DFT results

According to DFT-HSE06, Re substituting for Mg (Re_Mg) in cubic MgZn7Se8 [F-43m, cubic] (atomically ordered alloy) (remark: spin-orbit coupling matters here, and is left out; less sure for a partly filled d or f shell; a charge may not be stable; the host's gap may be too narrow) has a (+3/+2) triple donor level above the valence band of 0.03 eV and a (+3/+2) triple donor level below the conduction band of 2.46 eV.
At the rev-vdW-DF2 level, an ordered monolayer of the sulfonic acid C18H38O3S (R-SO3H → RSO3* + ½ H2, R = octadecyl) on bare Ag(111) substrate (areal density 3.97 nm⁻², 2-molecule supercell) (remark: this kind of calculation missed its lab check; such changes were mostly too negative) shows a work-function modification Δϕ due to the coating of -1.04 eV.
According to HISS, an oxygen vacancy with N added, close to the interface between SiO2 and Si(001) (model 3) (in the amorphous SiO2, 5.6 Å away from interface 1) (remark: one site in one model; includes a wider rearrangement of the stack; not checked against measurements) has an Eb vs. free N atom (EF = EV of Si, positive if bound) of 5.74 eV.
At the LAK on r2SCAN geometries level, a Ga atom (bonded to 4 O; 3.80 Å from the defect) at an O vacancy (charge 0; the missing O was bonded to 1 Ga and 3 Zn; nearest metals Ga at 1.6 Å, Zn at 1.7 Å, Zn at 2.6 Å, Zn at 2.8 Å and Ga at 3.2 Å) in amorphous Ga-Zn oxide (Ga:Zn = 1:5) (remark: such values missed their lab check; a learned potential made the glass) shows a ⁷¹Ga QCC (C_Q) of -8.6 MHz.
At the r2SCAN+rVV10 level, the band of the rock of NH2 bonded to Si (mixed with the motion of the slab's own bonds; 7 modes per cell) at the reacting site before the step N-H* + HfCl4 → N-HfCl3* + HCl on NH2-functionalized (101) face of α-cristobalite SiO2 (4.9 groups/nm²) (1.6 nm² supercell) (remark: not checked against measurements; one of several forms of this termination) shows an IIR per cell (E ⊥ surface) of 110 km/mol.
According to harmonic transition-state theory on r2SCAN+rVV10//rev-vdW-DF2, CHC(CF3)O(ads) → CC(CF3)O(ads) + H(ads) on the Ir(100) surface (remark: the same calculation in rev-vdW-DF2 missed its lab check on barriers) has a log10(kf/s⁻¹) at 200 °C of 3.7, a log10(kf/s⁻¹) at 300 °C of 5.4, a log10(kf/s⁻¹) at 400 °C of 6.6 and a log10 kb (s⁻¹ per site, unit coverages) at 300 °C of 6.1.
According to rev-vdW-DF2, the Si2Cl6 adsorbate on the silicon-terminated (10-12) face of NbSi2 already covered by 3.9 additional silicon atoms per square nanometer (1.53 nm² surface supercell) (remark: the search may have missed a lower arrangement of the layer) has an internal Cl-Si bond length of the adsorbate of 2.06 Å and an internal Si-Si bond length of the adsorbate of 2.37 Å.
According to optB88-vdW//rev-vdW-DF2, Al(CH3) on RhAl(110), Al/Rh-terminated, precovered with Al(CH3) at 5.9 nm⁻² (1.01 nm² surface supercell) (remark: the same calculation in rev-vdW-DF2 missed its lab check on clean surfaces) has a ΔEf (vs. Al(s), CH4(g), H2(g)) of -0.08 eV and an E_ads − E_ads(clean surface), positive if weaker of 0.95 eV.
According to PBEsol ΔSCF on r2SCAN+rVV10 geometries, a surface Ti atom (bonded to 5 N, and to Si of the adsorbate; 0.1 Å below the adsorbate-free surface's top heavy atom) beside reacted SiMeCl3 (split into CH3Cl2Si (on Ti) and Cl (on Ti)) on bare TiN (100) substrate (adsorbate coverage of 0.86 per nm²) (remark: its lab check passed, but had no case like this; other products may be lower) has an EB(Ti 2p3/2) − EB(substrate Ti 2p3/2) of -0.03 eV.
According to ωB97M-V//ωB97X-D3(BJ), gaseous PtCpMe3 (name: (cyclopentadienyl)trimethylplatinum) has a C 2p contribution to the orbital occupied by the extra electron in the rearranged anion of 50 %, a Pt 5d contribution to the orbital occupied by the extra electron in the rearranged anion of 38 %, a C 2s contribution to the orbital occupied by the extra electron in the rearranged anion of 5 % and a √⟨r²⟩ for the orbital holding the added electron in the rearranged anion of 2.0 Å.
At the DFT-r2SCAN level, an O atom (bonded to 1 In and 2 Ga; 2.97 Å from the defect) at an O vacancy holding one H (charge -1; as H on metal; the missing O was bonded to 1 In and 2 Ga; nearest metals In at 1.9 Å, Ga at 2.0 Å, Ga at 2.8 Å, Ga at 3.5 Å and Ga at 3.6 Å) in amorphous indium gallium oxide with an atomic In:Ga ratio of 1:5 (remark: such values missed their lab check; a learned potential made the glass; it may ionize in a larger cell; metals trap two of the electrons, and in HSE06 such forms are almost never as stable as charge +1) shows an electric quadrupole coupling constant C_Q of the O-17 nucleus of 4.59 MHz and a ηQ of 0.89.
At the DFT-r2SCAN level, a Ga atom (bonded to 5 O; 3.70 Å from the defect) at an O vacancy holding one H (charge +1; as H on metal; the missing O was bonded to 2 In and 1 Ga; nearest metals Ga at 1.8 Å, In at 2.2 Å, In at 2.3 Å, In at 3.6 Å and Ga at 3.7 Å) in amorphous multicomponent oxide with In, Ga and Zn cations in a mole ratio of 3:2:1 (remark: such values missed their lab check; a learned potential made the glass) shows a ⁷¹Ga QCC (C_Q) of 15.7 MHz and a ηQ of 0.57.